Simulation summary

| Formula | Symmetry | System | Functional | Remark | Result | lab value |
|---|---|---|---|---|---|---|
| tetragonal tungsten silicide | I4/mmm, tetragonal | - | RPBE | - | lattice constant a 3.243 Å; lattice constant c 7.898 Å | a = 3.21, c = 7.829 Å (tetragonal) |
| elemental silicon | - | N–Sb defect pair (N_i–Sb_Si), charge +1, spin 1/2, about Cs symmetry, nucleus: N with 3 Si at 1.73 to 1.77 Å, part of the defect, 1.73 Å from the atom with the most spin | r2SCAN on HSE06 geometries | sensitive to the k-mesh; rough, as it's sensitive to the k-mesh; in a test radical the isotropic part was over 25% off the all-electron value | isotropic ¹⁴N hyperfine coupling a 6.29 MHz; axial ¹⁴N hyperfine coupling b (A∥ = a + 2b) 0.93 MHz | - |
| a-InGaZnO4 (6.9 OH/nm²) | - | O atom (bonded to H and C; donating an H bond to O) of intact adsorbed acetic acid, surface coverage 0.86 nm⁻² | r2SCAN+rVV10 | one small patch, and a learned potential made the glass; the surface is metastable, as it has a lower form | bond length O-H 1.08 Å; bond length O-C 1.30 Å; hydrogen-bond length from H to its acceptor (donated to O) 1.38 Å; height above the adsorbate-free surface's top heavy atom 0.4 Å | - |
| gaseous SiMe2(NMe2)2 | - | name: bis(dimethylamino)dimethylsilane | ωB97M-V//ωB97X-D3(BJ) | - | change in the cation's energy on relaxing from the neutral's geometry -0.64 eV | - |
| aluminium nitride | - | H incorporated on the N sublattice (H_N), in the q = +2 charge state | PBEsol (partly with r2SCAN force constants) + T-matrix | not checked against measurements; the defect's scattering is probably a little low; a weak resonance can come from the cell's size | resonant phonon-scattering frequency 3.9 THz | - |
| gas-phase dissociative ionization e⁻ + guan → (CH3)2CHNC(N(CH3)2)NC(CH3)2 + H⁺ + 2 e⁻ | - | parent molecule: the neutral radical of the N,N'-diisopropyl-2-dimethylamidoguanidinato ligand | B2GP-PLYP-D3(BJ)//ωB97X-D3(BJ) | not checked against measurements | thermochemical threshold energy at 0 K 14.51 eV | - |
| aqueous cleavage of the Ga-N bond of [Ga(OH)3-NH2]⁻ (a cluster model of GaN in an alkali) by acid hydrolysis with H3O⁺ | - | 3 additional explicit water molecules, 1 M etchant, hydrolysis | LC-ωPBE-D3(BJ)/SMD//B3LYP-D4 | this method missed its lab check; the change with temperature is unreliable; the metal has fewer neighbors than in many solids, so may react far more easily than its film; the metal may hold too few waters; ωB97M-V's barriers on metals are below measured ones | log10 of the Eyring rate per bond in s⁻¹ (80 °C, 1 mol/L of etchant) 6.5; log10 of the Eyring rate per bond in s⁻¹ (160 °C, 1 mol/L of etchant) 7.7 | - |
| gas-phase dissociation GeF4(NMe3) → GeF3(NMe3) + F | - | - | ωB97M-V//ωB97X-D3(BJ) | not checked against measurements | bond dissociation energy at 0 K 5.25 eV | - |
| first activated complex formed when an aqueous HF2⁻ ion breaks the silicon–oxygen bond of the SiO2 model compound Si(OSiH3)2F-OSiH3 | - | 3 further explicit waters, etchant at 1 mol/L, associative path; at this point: Si-F forms | B3LYP-D4/C-PCM | - | Si-O distance (bond to the leaving group) 1.619 Å; magnitude of the imaginary frequency 96 cm-1; Si-F distance (forming bond) 2.373 Å; angle between the forming bond and the bond to the leaving group 81 degrees | - |
| pristine Ge(100) in the p(2×2) asymmetric-dimer structure | - | band of the Ge-Cl stretch of Cl bonded to Ge (one mode per cell) at the reacting site after the step HfCl4 → HfCl3* + Cl*, 1.3 nm² surface cell | DFT (PBEsol) | the product may have lower forms | harmonic wavenumber 359 cm-1 | - |
| gaseous TaCl4(NH2)⁻ | - | doublet, anion of: amidotetrachlorotantalum | ωB97X-D3(BJ) | - | zero-point energy 0.832 eV; lowest harmonic wavenumber 77 cm-1; highest harmonic wavenumber 3650 cm-1 | - |
| gas-phase dissociative electron attachment e⁻ + CMe → C⁻ + CH3 | - | - | CCSD(T)//ωB97X-D3(BJ) | not checked against measurements | thermochemical threshold energy at 0 K 2.37 eV | - |
| gaseous V(OH)4 | - | name: tetrahydroxovanadium | ωB97M-V//ωB97X-D3(BJ) | - | change in the cation's energy on relaxing from the neutral's geometry -0.73 eV; change in the anion's energy on relaxing from the neutral's geometry -0.84 eV | - |
| indium(III) phosphide | - | Be incorporated on the In sublattice (Be_In), in the q = -1 charge state | r2SCAN + T-matrix | not checked against measurements; the defect's scattering is probably a little low; a weak resonance can come from the cell's size | resonant phonon-scattering frequency 3.2 THz | - |
| vacancy-compensated Hf-doped rocksalt Al0.67Sc0.33N (Hf on 18.8% and vacancies on 6.25% of all cation sites) | - | stress-free, Al20Sc16Hf9N48 SQS supercell, one configuration | r2SCAN+rVV10 | - | mean Bader charge of Sc 1.89 e; mean Bader charge of Al 2.51 e; mean Bader charge of Hf 2.37 e; mean Bader charge of N -2.12 e | - |
| a-SiO2 (4.1 OH/nm²) | - | reaction O-H* + MoCl5 → O-MoCl4* + HCl at a full inhibitor layer of pivalic acid (bound by tBuCOOH + OH* → C5H9O2* + H2O; 2.8 per nm²), less one molecule per cell,, A = 1.45 nm², P = 10 Pa | transition-state theory on optB88-vdW//r2SCAN+rVV10 | not checked against measurements; one patch of a glass that a learned potential made; the slab has a lower form; with estimated vibrations | log10 of the net rate per site in s⁻¹, ignoring competing reactions (250 °C) 1.0; log10 of the net rate per site in s⁻¹, ignoring competing reactions (400 °C) 0.6; log10 of the net rate per site in s⁻¹, ignoring competing reactions (550 °C) 0.5 | - |
| L10 TiAl(101) / 7 atomic planes of Ta-terminated rock-salt TaN(111) / L10 TiAl(101) junction | - | stack listed bottom to top, 8:13:8 surface unit cells, maximum strain 1.2%, twist between close-packed rows of successive crystals 14° then 14°, leads aligned | DFT (r2SCAN) | an idealized interface; a lower electronic state may exist | interlayer spacing (between the TaN and the upper TiAl) 2.38 Å; shortest N-Al distance (between the TaN and the upper TiAl) 3.63 Å; shortest N-Ti distance (between the TaN and the upper TiAl) 3.62 Å; shortest Ta-Al distance (between the TaN and the upper TiAl) 2.62 Å; shortest Ta-Ti distance (between the TaN and the upper TiAl) 2.65 Å | - |
| monoclinic (P21/c) HfO2 with uncompensated vacancies on 3.12% of the O sites | - | stress-free, Hf32O62 cell | DFT (r2SCAN) | not checked against measurements | mean static permittivity (at fixed strain) 17.9; mean optical permittivity 4.97; lowest principal static permittivity (at fixed strain) 14.7; middle principal static permittivity (at fixed strain) 18.5; highest principal static permittivity (at fixed strain) 20.3 | - |
| V_O near the a-SiO2/a-InGaZnO4 interface, model 2 | - | 1.8 Å into the amorphous SiO2 from interface 1, total charge 0, reaction: Si-Si + HF → Si-F + H-Si | r2SCAN+rVV10 | one path at one site in one model; may include a change elsewhere in the stack; not checked against measurements | energy of the transition state relative to the neutral site alone and HF in the gas 0.50 eV; energy of the final state relative to the neutral site alone and HF in the gas -3.34 eV | - |
| amorphous In-Ga-Zn oxide (In:Ga:Zn = 1:3:6) | - | In atom (neighbours O at 2.07, 2.10, 2.21, 2.21 and 2.21 Å; nearest metal Ga at 3.01 Å; 4.43 Å from the defect) at an O vacancy (charge +1; the missing O was bonded to 1 Ga and 3 Zn; nearest metals Zn at 1.7 Å, Zn at 1.7 Å, Zn at 2.5 Å, Ga at 2.8 Å and Zn at 3.1 Å) | DFT (r2SCAN) | a learned potential made the glass; this form is never the stable one in HSE06 | net s spin on the atom (in its PAW sphere) 0.001 electrons; net p spin on the atom (in its PAW sphere) -0.001 electrons; net d spin on the atom (in its PAW sphere) 0.000 electrons | - |
| nickel monosilicide | Pnma, orthorhombic | In incorporated on the Si sublattice (In_Si) | RPBE on r2SCAN geometries | not checked against measurements | solution energy (against bulk In and bulk Si) 1.33 eV | - |
| a-HfO2-coated a-SiO2 | - | added Ti atom (bonded to 6 O at 1.78 to 2.27 Å; 0.4 Å into the amorphous HfO2 from the interface) at Ti on Hf's site (charge 0; 0.4 Å into the amorphous HfO2 from the interface) in a stack | hybrid DFT (HSE06) | one small model of the interface | intrinsic-atomic-orbital (IAO) charge of Ti (ground state) 1.59 e | - |
| CoCl2(10-14) carrying one additional CoCl2 formula unit | - | reaction Co* + 2 Cl* + 2 H(Me2amd)(g) → Co(Me2amd)2(g) + 2 HCl(g) (Me2amd = N,N'-dimethylacetamidinate) at the added Co atom (originally bonded to 4 Cl), 1.49 nm² supercell | RPBE//r2SCAN+rVV10 | r2SCAN+rVV10 missed its lab check on which materials etch; another spin state is close in energy; its electronic state is in doubt | overall reaction energy per atom removed 1.02 eV | - |
| β-Si3N4 | P63/m | Ga on Si's site, charge -1, no free-carrier scattering, 1e20 defects/cm³ | PBEsol (partly with r2SCAN force constants) + T-matrix and Boltzmann transport | the same calculation in r2SCAN missed its lab check on dopants that give free carriers; the defect's scattering is probably a little low; this method makes the pure crystal's conductivity far too high | mean phonon-defect scattering rate from the force-constant change alone (2 THz) 0.26 ns⁻¹; mean phonon-defect scattering rate from the force-constant change alone (3 THz) 2.8 ns⁻¹; mean phonon-defect scattering rate from the force-constant change alone (4 THz) 4.3 ns⁻¹; mean phonon-defect scattering rate from the force-constant change alone (6 THz) 36 ns⁻¹; mean phonon-defect scattering rate from the force-constant change alone (8 THz) 81 ns⁻¹; mean phonon-defect scattering rate from the force-constant change alone (12 THz) 67 ns⁻¹ | - |
| gaseous Si(NMe2)(OH) | - | name: (dimethylamido)(hydroxo)silicon | binary-encounter-Bethe (BEB) theory on Hartree-Fock orbitals with an ωB97M-V threshold | not checked against measurements | electron-impact ionization rate coefficient (Maxwellian electrons, kT = 2 eV) 4.6e-16 m³/s; electron-impact ionization rate coefficient (Maxwellian electrons, kT = 3 eV) 3.1e-15 m³/s; electron-impact ionization rate coefficient (Maxwellian electrons, kT = 5 eV) 1.8e-14 m³/s; electron-impact ionization rate coefficient (Maxwellian electrons, kT = 10 eV) 8.7e-14 m³/s | - |
| unmodified ruthenium (0001) | - | ordered monolayer of the carboxylic acid C5H10O2 (R-COOH → RCOO* + ½ H2, R = butyl), molecular coverage 5.29 nm⁻², 1 per periodic cell | rev-vdW-DF2 | not checked against measurements | reaction energy per molecule (from the uncoated surface and the gas, negative if favourable) -1.56 eV; reaction energy per area (from the uncoated surface and the gas, negative if favourable) -8.3 eV/nm²; work function of the uncoated surface 5.34 eV | - |
| a-In-Zn-O (In:Zn = 1:3) containing an O_i defect | - | at a site where it rests at charge 0 as a peroxide ion, with O bonded to Zn at 1.94 Å, Zn at 2.09 Å, In at 2.42 Å, and O bonded to Zn at 2.01 Å, In at 2.16 Å, Zn at 2.50 Å | DFT (r2SCAN) | a learned potential made the glass; not checked against measurements, and a related check on crystals missed; a single hole may be bound too weakly; one site in one model | transition level below conduction band (0/-1) 0.23 eV; transition level below conduction band (-1/-2) 0.26 eV; transition level above valence band (0/-1) 0.64 eV; transition level above valence band (-1/-2) 0.61 eV | - |
| polar orthorhombic (Pca21) ZrO2 with Gd on 3.12% of the cation sites, Sc on 3.12% of the cation sites and compensating vacancies on 1.56% of the O sites | - | stress-free, one quasi-random Zr30GdScO63 cell, single domain, axis 1 the long one and 3 along the polarization as counted from fluorite | DFT (PBEsol) | not checked against measurements | elastic constant C11 348 GPa; elastic constant C22 363 GPa; elastic constant C33 360 GPa; elastic constant C23 126 GPa; elastic constant C13 113 GPa; elastic constant C12 143 GPa | - |
| the reaction CH3C(C)CH2* → CH2C(C)CH2* + H* on Al-terminated Al3Ta(110) | - | - | RPBE//rev-vdW-DF2 | not checked against measurements | reaction energy (each species adsorbed separately) 0.54 eV | - |
| MoSi2(10-11) surface reaction CH3O* → CH3* + O* (hexagonal crystal structure, Si-terminated slab) | - | - | RPBE//rev-vdW-DF2 | - | activation barrier from the adsorbed reactant 1.72 eV | - |
| reaction Al(Me-amd)(CH3)* → Al(CH3)* + Me-amd* on Cu(111) | - | Me-amd: N,N'-dimethylacetamidinate | rev-vdW-DF2 | this method puts whole depositions too far uphill | reaction energy (each species adsorbed separately) 0.94 eV | - |
| Al(CH3)2 on Al/Ni-terminated NiAl(110) with preadsorbed Cp (2.4 nm⁻²) | - | supercell area of 1.64 nm² | optB88-vdW//rev-vdW-DF2 | the same calculation in rev-vdW-DF2 missed its lab check on clean surfaces; the search may have missed a lower arrangement of the layer | formation energy (against Al(s), CH4(g) and H2(g)) 0.11 eV | - |